DFT results

| compound | system | functional | remark | energy of the segregated solute minus that of the solute on a substitutional site in bulk Cu [eV] |
|---|---|---|---|---|
| In at the Σ13 symmetric tilt grain boundary of fcc Cu with boundary plane (510) and tilt axis [001] | solute on the most highly compressed Cu site, 0.98 nm² of boundary per solute atom | r2SCAN meta-GGA | this method missed its lab check | 0.50 |